DFT results

At the r²SCAN level, the (010) surface plane of Al6Cu6Hf (space group Immm) shows an adsorption energy of whole NH3 in r2SCAN of -1.14 eV.

According to r²SCAN, the (11-20) surface plane of Al2GaGeSiAs3 (space group R3m) has an adsorption energy of whole NH3 in r2SCAN of -1.75 eV.

At the r²SCAN level, the (103) surface plane of ZrHf2C3 (space group Immm) shows an adsorption energy of whole NH3 in r2SCAN of -0.89 eV.

According to r²SCAN, the (011) surface plane of Sc4GeSe3 (space group Pnnm) has an adsorption energy of whole NH3 in r2SCAN of -1.15 eV.

According to r²SCAN, the (001) surface plane of GaY4NaS4 (space group I4/m) has an adsorption energy of whole NH3 in r2SCAN of -1.01 eV.

At the r²SCAN level, the (20-1) surface plane of Ta2TbSmNd4N8 (space group C2) shows an adsorption energy of whole NH3 in r2SCAN of -0.72 eV.

According to r²SCAN, the (31-2) surface plane of Nd5NSe4 (space group C2/m) has an adsorption energy of whole NH3 in r2SCAN of -0.84 eV.

At the r²SCAN level, the (001) surface plane of Th4Ge3Bi (space group Pmmm) shows an adsorption energy of whole NH3 in r2SCAN of -1.06 eV.

At the r²SCAN level, the (101) surface of CaAgGe (space group Pnma) shows an adsorption energy of whole NH3 in r2SCAN of -0.85 eV.

At the r²SCAN level, the (101) surface plane of Sn3Ti (space group P42/mnm) shows an adsorption energy of whole NH3 in r2SCAN of -1.19 eV.

According to r²SCAN, the (100) surface plane of perovskite TiYO3 has an adsorption energy of whole NH3 in r2SCAN of -0.91 eV.

According to r²SCAN, the (20-1) surface plane of TaNd3N4 (space group C2/c) has an adsorption energy of whole NH3 in r2SCAN of -0.69 eV.

At the r²SCAN level, the (131) surface plane of TaTi5C6 (space group C2/m) shows an adsorption energy of whole NH3 in r2SCAN of -0.91 eV.

According to r²SCAN, the (112) surface of D022 HfGa3 (space group I4/mmm) has an adsorption energy of whole NH3 in r2SCAN of -1.05 eV.

According to r²SCAN, the (100) surface plane of InNi4Y (space group F-43m) has an adsorption energy of whole NH3 in r2SCAN of -1.04 eV.

According to r²SCAN, the (010) surface plane of Hf3P2S2 (space group Cmmm) has an adsorption energy of whole NH3 in r2SCAN of -1.30 eV.